amorphous InGaZnO_x (In/Ga/Zn molar ratio 1/4/1), O atom (bonded to 2 Ga and 2 Zn; to 3 Ga without the defect; 1.74 Å from the defect) at an O vacancy (charge +2; the missing O was bonded to 1 In, 1 Ga and 1 Zn; nearest metals Ga at 2.0 Å, Zn at 2.3 Å, In at 2.8 Å, Ga at 3.1 Å and Zn at 3.1 Å) | HSE06 on r2SCAN geometries (remark: such values missed their lab check; a learned potential made the glass; includes a lasting rearrangement of the glass; the sign means little, as η is near 1) | electric quadrupole coupling constant C_Q of the O-17 nucleus: 3.00 MHz
amorphous In-Ga oxide (In:Ga = 2:1), In atom (bonded to 5 O; to 6 O without the defect; 2.38 Å from the defect) at an O vacancy holding one H (charge -1; as H on metal; the missing O was bonded to 2 In and 1 Ga; nearest metals Ga at 1.8 Å, In at 2.0 Å, In at 2.4 Å, In at 3.4 Å and In at 3.5 Å) | r²SCAN (remark: not checked against measurements; a learned potential made the glass; it may ionize in a larger cell; metals trap two of the electrons, and in HSE06 such forms are almost never as stable as charge +1; includes a lasting rearrangement of the glass; without the cell's charged background, about 0.2 eV higher per unit of positive charge; with the core hole its sign may differ) | In 1s binding energy shift in the initial-state approximation, relative to the In mean in the pristine film: 0.05 eV | defect-induced initial-state shift in the In 1s binding energy of the same atom: 0.23 eV
amorphous In-Zn-O with In:Zn = 1:2, O atom (neighbours In at 2.04 Å (which has 5 O), Zn at 2.07 Å (5 O), In at 2.09 Å (6 O)), undefected host, quenched structure no. 1, broadening width 1 eV, energies corrected to reproduce the experimental peak in ZnO | r2SCAN with a full core hole (remark: not checked against measurements; a learned potential made the glass) | O K-edge absorption cross section at the 1st of 3 peaks: 0.78 Mb | maximum cross-section σ_max of O K-edge absorption peak 2 of 3: 0.72 Mb | O K-edge NEXAFS cross section at the 3rd of 3 maxima: 0.56 Mb
reaction Ni(acac)2* → Ni(acac)* + acac* on Al/Ni-terminated NiAl(110) precovered with 3.0 C2H5 per nm², 1.64 nm² cell, acac: acetylacetonate | harmonic transition-state theory on r2SCAN+rVV10//rev-vdW-DF2 (remark: the same calculation in rev-vdW-DF2 missed its lab check on clean surfaces' barriers; the path may rise further; only an estimate, as no saddle converged; may be too fast, as any rise to the separated fragments isn't counted) | log10 of the forward rate coefficient in s⁻¹ at 200 °C: 5.4 | log10 of the forward rate coefficient in s⁻¹ at 300 °C: 6.5 | log10 of the forward rate coefficient in s⁻¹ at 400 °C: 7.3 | log10(reaction probability per collision from the gas) at 300 °C, site blocking by the layer ignored: 0.0
amorphous InGaZnO_x (In/Ga/Zn molar ratio 3/1/1), O atom (bonded to 2 In and 1 Ga; 3.43 Å from the defect) at interstitial H (charge +1; as a hydroxyl; nearest metals Zn at 2.4 Å, In at 2.6 Å, In at 2.7 Å, In at 2.8 Å and In at 3.4 Å) | LAK on r2SCAN geometries (remark: such values missed their lab check; a learned potential made the glass) | electric quadrupole coupling constant C_Q of the O-17 nucleus: 4.76 MHz
amorphous Ga-Zn-O with Ga:Zn = 1:1, O atom (bonded to 4 Zn; 3.63 Å from the defect) at interstitial H (charge -1; as a hydroxyl; nearest metals Zn at 2.5 Å, Zn at 2.6 Å, Zn at 3.0 Å, Ga at 3.0 Å and Zn at 3.2 Å) | r²SCAN (remark: such values missed their lab check; a learned potential made the glass; metals trap two of the electrons) | electric quadrupole coupling constant C_Q of the O-17 nucleus: 1.92 MHz | electric field gradient asymmetry parameter: 0.62
thermal ALD of Ni2Al3 on Al-terminated Ni2Al3(10-11) from NiCp2, then AlH(CH3)2, doses: 10 Pa for 2 s then 100 Pa for 10 s, with 5 s purges | a mean-field microkinetic model on optB88-vdW//rev-vdW-DF2 (worse than guessing on published processes) (remark: this model missed its lab check; the model has no sink for the precursor's carbon, so any that stays limits growth; the cycles deposit an excess of the co-reactant's metal, with solid Al4C3 favoured; the co-reactant alone keeps depositing its own metal) | net growth per cycle (GPC) of Al at 100 °C: 51 atoms/nm² | net growth per cycle (GPC) of Ni at 100 °C: 0.00 atoms/nm²
carbon-doped AlAs (F-43m) with a dopant concentration of 6.8×10²⁰ atoms/cm³ (3.12% of the aluminum replaced), without spin-orbit coupling, periodic arrangement of neutral dopant atoms, undoped bulk r2SCAN cell dimensions | TASK on r2SCAN geometries (remark: not checked against measurements) | mean energy of the majority-spin C p level in the conduction band (above the valence band edge): 2.94 eV | bottom of the majority-spin C p level in the conduction band (above the valence band edge): 2.70 eV | top of the majority-spin C p level in the conduction band (above the valence band edge): 3.38 eV | filling of the majority-spin C p level in the conduction band: 0.0 % | share on C of the majority-spin C p level in the conduction band: 27 %
gaseous GaMe(NHMe), name: methyl(methylamido)gallium | G0W0@ωB97X-D3(BJ)//ωB97X-D3(BJ) (remark: not checked against measurements) | EB of occupied level 13 (numbered from the HOMO, degenerate levels grouped): 25.5 eV | EB of occupied level 14 (numbered from the HOMO, degenerate levels grouped): 26.8 eV
the reaction NiCp2* → Ni(cyclo[CCHCHCHCH])(Cp)* + H* on Ni/Si-terminated NiSi(111) precovered with 5.2 Cl per nm², 1.54 nm² cell | r2SCAN+rVV10//rev-vdW-DF2 (remark: the same calculation in rev-vdW-DF2 missed its lab check on clean surfaces' barriers; the layer rearranges into a higher form than its reference, and a lower one may exist; the search may have missed a lower arrangement of the layer; any barrier to entering the layer is left out) | ETS relative to the gas-phase reactant: 0.13 eV
gas-phase abstraction SiH(N(CH3)2)3 + F → Si(N(CH3)2)3 + HF | ωB97M-V on a saddle from the learned potential OrbMol-v2 (remark: not checked against measurements; DFT didn't confirm this saddle) | saddle-point electronic energy relative to the reactant asymptote on the doublet potential energy surface: -7.6 kJ mol⁻¹
Ta at the coincidence interface of Rh(111) with Ta-terminated WC-type TaN(0001), one solute atom per 1.00 nm², matched at 16:13 surface cells, rotated by 13.9°, TaN strained by 1.5% and 1.5% | r²SCAN (remark: this method missed its lab check; an idealized interface, with no sites tried inside the TaN; the host has moments that may be an artifact; the conductor would break within itself first) | Rice-Wang strengthening energy per solute atom (positive = strengthening, negative = embrittling), solute remaining on the TaN surface: 3.10 eV | change in ideal work of separation per unit area on solute segregation, solute remaining on the TaN surface: 0.50 J/m²
MgZn7Se8 (space group F-43m), Al on Zn's site, an ordered alloy, on the 24g site with 4 Se neighbours at a mean 2.46 Å, in the growth that favours it most, with chemical potentials relative to the elements of -0.07 eV for Al and 0 eV for Zn | r2SCAN with HSE06 band edges + a hydrogenic model with r2SCAN's band mass (remark: not checked against measurements) | defect formation energy of the 0 charge state for EF at the valence band edge: 0.87 eV
Hf-for-Si substitution near the HfO₂/Si(001) interface, 2.7 Å into the Si from interface 2, the lower (001) face of Si against HfO2, at a site bonded to 4 Si | TASK (remark: one site in one model; one charge is only metastable; includes a wider rearrangement of the stack; not converged with the cell's size; its depth differs with its charge) | thermodynamic transition level ε(+2/+1) relative to the Si valence band maximum: -0.23 eV
fluorinated hexagonal (wurtzite) ZnO(101̄0) with a surface F density of 11.9 nm⁻², surface Zn atom (bonded to 3 O and 2 F; 1.4 Å below the adsorbate-free surface's top heavy atom) beside intact adsorbed iPrOH, surface concentration Γ = 0.75 nm⁻² | PBEsol ΔSCF on r2SCAN+rVV10 geometries (remark: its lab check passed, but had no case like this; the surface is metastable, as it has a lower form; a bond of the surface opens) | EB(Zn 2p3/2) − EB(substrate Zn 2p3/2): 0.12 eV
OH-terminated α-Al₂O₃(0001) with a bridging OH density of 15.3 nm⁻², ordered monolayer of the silanetriol C11H24O3Si (O-H* + R-Si(OH)3 → O-Si(OH)2R* + H2O, R = undec-10-enyl) | rev-vdW-DF2 (remark: this kind of calculation missed its lab check; the silanes aren't cross-linked) | grafting density σ with the lower energy per molecule (tested at 3.41 and 5.11): 3.41 molecules/nm²